First-principles data

orthorhombic CsH₂I [No. 59] was studied in HSE, where its theoretical lowest direct band-gap energy E_dir equals 5.488 eV. Within HSE, Sr2SnO2SeS [Cm] (-0.5% biaxial strain in the (100) plane) is found to have a theoretical lowest direct band-gap energy E_dir of 3.136 eV. Within r²SCAN, VCuAl2 [P4/mmm] is found to have a phonon-limited in-plane resistivity ρab at 300 K of 9.372 μΩ-cm, a c-axis electron-phonon resistivity at 300 K of 9.184 μΩ-cm, an electron-phonon coupling constant λ of 0.119 and a mean free path of electrons at 300 K of 19.67 nm. Within r²SCAN+rVV10, tetragonal ZrTi₃Cu₄ [No. 99] (remark: doubtful: it includes the strain energy of another functional's geometry) is found to have a ΔEf of -0.12 eV atom⁻¹. Within r²SCAN, ZrNb2Mo3 [P4/mmm] (on the lattice of TiNb2Mo3) is found to have a phonon-limited in-plane resistivity ρab at 300 K of 8.121 μΩ-cm, a c-axis electron-phonon resistivity at 300 K of 10.24 μΩ-cm, an electron-phonon coupling constant λ of 0.468 and a mean free path of electrons at 300 K of 7.676 nm. BaPb3-type yttrium trialuminide was studied in HISS+SOC, where its theoretical E_gap equals 0.00 eV. Within HSE06+D3(BJ), Po3SeS5 [P1] is found to have an average volume per atom of 25.4 Å^3/atom. Within GGA-PBEsol, monoclinic Ta₃GeAs₅ [No. 5] is found to have a ρ of 11.20 g/cm3, an avg. NN distance rNN of 2.699 Å, a lattice parameter a of 4.938 Å, a unit-cell edge length b of 8.498 Å, a unit cell dimension c of 6.996 Å and an angle between the a and c axes of the conventional cell of 90.84 deg. tetragonal Sc₂AlN₃ [No. 139] (ε_[001] = +0.75%, uniaxial) was studied in GGA-PBEsol, where its theoretical lowest direct band-gap energy E_dir equals 0.282 eV. Within r²SCAN, TaMnIrNi [Pmmm] is found to have an average volume per atom of 13.7 Å^3/atom. Within r²SCAN-L, orthorhombic Ti₂InB₂ [No. 65] is found to have an average volume per atom of 12.7 Å^3/atom. Within PET-OMAD-S (machine-learned potential), tetragonal Ir₃PtGe₄ [No. 123] is found to have a ΔEf of -0.05 eV atom⁻¹. CdPbSSe [P-6m2] was studied in HSE, where its lattice parameter a equals 4.056 Å, its unit cell dimension c equals 13.98 Å, its ρ equals 7.181 g/cm3 and its avg. NN distance rNN equals 2.881 Å. Within HISS, ScAg5 [P4/mmm] is found to have a density of states within about 0.2 eV of the Fermi energy of 0.337 states/eV per atom. Ta2MoPd [P4/mmm] was studied in HSE, where its density of states within about 0.2 eV of the Fermi energy equals 0.681 states/eV per atom, its mean Fermi speed equals 4.864 10⁵ m/s, its polycrystalline shear modulus in the Voigt-Reuss-Hill approximation equals 76.81 GPa, its aggregate Young's modulus Y (VRH) equals 207.1 GPa, its C11 equals 362.3 GPa and its C12 equals 178.7 GPa. tetragonal Ag₅BrI₄ [No. 139] (+1% biaxial strain parallel to (110)) was studied in HSE, where its theoretical E_gap equals 1.81 eV. Within r²SCAN, tetragonal SnSiO₄ [No. 82] (5 GPa) is found to have a volume strain εV of -23.03 %. Within r²SCAN, orthorhombic TiMo₂TaSi₄ [No. 25] (ε_[010] = -3%, uniaxial) is found to have an average volume per atom of 14.8 Å^3/atom. Within HSE, rhombohedral Sn₂Pb₅Si [No. 160] is found to have a ΔEf of 0.28 eV atom⁻¹. Within HSE, Hf2W [I4/mmm] (remark: without LO-TO splitting) is found to have a highest phonon wavenumber at q = 0 (without LO–TO splitting) of 150 cm-1. Sc2S2Te [Immm] (+4.5% biaxial strain in the (100) plane) was studied in r²SCAN, where its lattice parameter a equals 3.832 Å, its unit-cell edge length b equals 5.321 Å, its unit cell dimension c equals 13.20 Å, its ρ equals 3.475 g/cm3, its avg. NN distance rNN equals 2.635 Å and its distance from sulfur to the closest atom in its first coordination shell equals 2.556 Å. ZrTiSi [P-62m] was studied in PET-MAD-S 1.6 (machine-learned potential) (remark: without LO-TO splitting), where its highest phonon wavenumber at q = 0 (without LO–TO splitting) equals 414 cm-1. antiperovskite Sc₃InN (ε_[111] = -3%, uniaxial) was studied in HSE, where its theoretical E_gap equals 0.00 eV. Within HSE, VPtO4 [I41md] (remark: not the ground state) is found to have a ΔEf of -1.57 eV atom⁻¹.